Q: What does PBE0-D3(BJ) give for the gas-phase reaction GeCl2(OiPr)2 → GeCl(OiPr)2 + Cl?
A: The reactant Ge-Cl distance to the leaving group is 2.140 Å, the Wiberg-Mayer bond order to the leaving group (total) is 0.83, the relaxed bond stiffness (inverse compliance) of the bond being cleaved is 244 N/m, the net charge on the dissociating ligand in the undissociated reactant from Bader analysis is -0.55 e and the De to unrelaxed fragments is 405 kJ mol⁻¹.